r2SCAN+rVV10 predicts that C<sub>2</sub>H<sub>3</sub>N<sub>3</sub>O<sub>5</sub>SZn<sub>2</sub> [Pnma] has an electron effective mass along a of 2.3 m_0, an electron m* (∥ b) of 4.1 m_0 and a m<sub>e</sub>*[001] of 20 m_0. r2SCAN+rVV10 gives (NH4)2Cd3(SO4)3(OH)2·2H2O [Cmc21] a m<sub>e</sub>*[001] of 0.50 m_0, an electron m* (∥ b) of 0.53 m_0 and an electron effective mass along a of 0.70 m_0. r2SCAN predicts that LaNiIO<sub>6</sub> [P312] has an in-plane (ab) electron effective mass of 1.1 m_0 and a m<sub>e</sub>*[001] of 0.81 m_0. r2SCAN+rVV10 gives CdAt2 [R-3m] an in-plane (ab) electron effective mass of 0.28 m_0 and a m<sub>e</sub>*[001] of 0.30 m_0. r2SCAN predicts that CaGa<sub>2</sub>S<sub>4</sub> [P2<sub>1</sub>/c] has an effective mass of electrons at an angle of 7° to [101] of 0.60 m_0, an effective mass of electrons at an angle of 11° to [10−1] of 0.71 m_0 and an electron m* (∥ b) of 8.2 m_0. r2SCAN+rVV10 gives CsAuThTe<sub>3</sub> [Cmcm] an electron effective mass along a of 0.53 m_0, a m<sub>e</sub>*[001] of 2.2 m_0 and an electron m* (∥ b) of 5.1 m_0. r2SCAN predicts that GaS<sub>2</sub>BrO<sub>8</sub> [C2/m] has an effective electron mass m*<sub>e</sub> (∥ [101]) of 0.46 m_0, an electron m* (∥ b) of 1.5 m_0 and an effective mass of electrons at an angle of 3° to [10−1] of 39 m_0. r2SCAN+rVV10 predicts that AlBS<sub>3</sub> [Cmc2<sub>1</sub>] has an electron effective mass along a of 0.18 m_0, an electron m* (∥ b) of 2.5 m_0 and a m<sub>e</sub>*[001] of 2.6 m_0. r2SCAN gives RhGeSbO<sub>6</sub> [P-31c] an in-plane (ab) electron effective mass of 1.5 m_0 and a m<sub>e</sub>*[001] of 0.82 m_0. r2SCAN predicts that KCu<sub>2</sub>H<sub>3</sub>Se<sub>2</sub>O<sub>10</sub> [C2/m] has an electron m* (∥ b) of 5.1 m_0, an electron mass 15° off the ab-plane normal of 7.6 m_0 and a m<sub>e</sub>* (15° from [100]) of 25 m_0. r2SCAN gives NaAg<sub>2</sub>Be<sub>2</sub>F<sub>7</sub> [R32] an in-plane (ab) electron effective mass of 0.73 m_0 and a m<sub>e</sub>*[001] of 1.1 m_0. r2SCAN predicts that Ca<sub>2</sub>BiSbO<sub>6</sub> [R-3] has an in-plane (ab) electron effective mass of 0.63 m_0 and a m<sub>e</sub>*[001] of 0.60 m_0. r2SCAN+U predicts that CaMnSiO4(OH) [P212121] has an electron effective mass along a of 1.3 m_0, a m<sub>e</sub>*[001] of 1.6 m_0 and an electron m* (∥ b) of 2.4 m_0. r2SCAN+rVV10 predicts that LaSCl [P21/c] has a m<sub>e</sub>*[001] of 0.95 m_0, an electron m* (∥ b) of 3.2 m_0 and an electron effective mass perpendicular to the bc plane of 21 m_0. r2SCAN predicts that NaSn<sub>4</sub>(PO<sub>4</sub>)<sub>3</sub> [R3c] has an in-plane (ab) electron effective mass of 2.5 m_0 and a m<sub>e</sub>*[001] of 2.1 m_0. r2SCAN predicts that KTl2In3F12 [R-3m] has an in-plane (ab) electron effective mass of 0.76 m_0 and a m<sub>e</sub>*[001] of 0.63 m_0. r2SCAN predicts that LaTiO2N [P21] has an electron effective mass along a of 0.65 m_0 and an electron m* (∥ b) of 0.67 m_0. r2SCAN predicts that BaSrTi2O6 [P4/mmm] has an in-plane (ab) electron effective mass of 0.71 m_0 and a m<sub>e</sub>*[001] of 0.71 m_0. r2SCAN gives CsH<sub>2</sub>BrF<sub>8</sub> [C2/m] an electron effective mass along a of 9.0 m_0 and an electron m* (∥ b) of 15 m_0. r2SCAN+rVV10 predicts that Y<sub>2</sub>O<sub>2</sub>IBr [P4mm] has an in-plane (ab) electron effective mass of 2.5 m_0 and a m<sub>e</sub>*[001] of 1.4 m_0. r2SCAN predicts that jarlite-type Na<sub>2</sub>Sr<sub>7</sub>Al<sub>6</sub>F<sub>34</sub> has an electron effective mass in a direction tilted 10 degrees from the c axis of 0.53 m_0, an electron m* (∥ b) of 0.55 m_0 and a conduction-band effective mass 10° off the bc-plane normal of 0.56 m_0. r2SCAN gives Sr<sub>2</sub>CaIrO<sub>6</sub> [I4/m] an in-plane (ab) electron effective mass of 0.56 m_0. r2SCAN+rVV10 gives C<sub>28</sub>H<sub>20</sub>N<sub>2</sub>O<sub>4</sub> [P-1] a m<sub>e</sub>* (8° from [100]) of 4.5 m_0 and a conduction-band effective mass at 8° to the b direction of 14 m_0. r2SCAN+U gives Fe<sub>2</sub>AlO<sub>2</sub>(BO<sub>3</sub>) [Pbam] a m<sub>e</sub>*[001] of 1.2 m_0, an electron effective mass along a of 1.3 m_0 and an electron m* (∥ b) of 3.2 m_0. r2SCAN+rVV10 gives K4La3NpS8 [R-3m] an in-plane (ab) electron effective mass of 0.62 m_0 and a m<sub>e</sub>*[001] of 0.82 m_0. r2SCAN predicts that KAgMgF4 [I4mm] has an in-plane (ab) electron effective mass of 0.60 m_0 and a m<sub>e</sub>*[001] of 0.72 m_0. r2SCAN+rVV10 predicts that C24H10Cr2F4O10P2 [P-1] has a conduction-band effective mass 5° off the bc-plane normal of 4.5 m_0, an effective mass of electrons at an angle of 8° to [011] of 12 m_0 and an effective mass of electrons at an angle of 15° to [01−1] of 28 m_0. r2SCAN+rVV10 gives K<sub>4</sub>ScPu<sub>3</sub>S<sub>8</sub> [R-3m] an in-plane (ab) electron effective mass of 6.0 m_0. r2SCAN predicts that KNaCuP<sub>2</sub>O<sub>7</sub> [P2<sub>1</sub>/c] has an electron effective mass along a of 49 m_0. r2SCAN predicts that TlZnAlF6 [Imma] has an electron effective mass along a of 0.72 m_0, an electron m* (∥ b) of 1.7 m_0 and a m<sub>e</sub>*[001] of 3.6 m_0. r2SCAN+rVV10 predicts that BaCeCuS3 [Cmcm] has an electron effective mass along a of 0.45 m_0, an electron m* (∥ b) of 0.80 m_0 and a m<sub>e</sub>*[001] of 1.1 m_0. r2SCAN+rVV10 gives BiAsS<sub>3</sub> [Pnma] an electron effective mass along a of 0.32 m_0, an electron m* (∥ b) of 0.37 m_0 and a m<sub>e</sub>*[001] of 0.43 m_0.